DFT results

t-Hf0.5Zr0.5O2:Mg (P42/nmc) with 3.12% Mg on the cation sublattice and 1.56% charge-compensating V_O on the O sublattice, epitaxially strained to the (001) plane of the polar phase at -3% biaxial strain, in its own lowest-energy orientation, single Zr16Hf15MgO63 SQS by r²SCAN+rVV10 -> mean Born effective charge of Mg 2.30 e, mean Born effective charge of Hf 5.27 e, mean Born effective charge of Zr 5.39 e, mean Born effective charge of O -2.66 e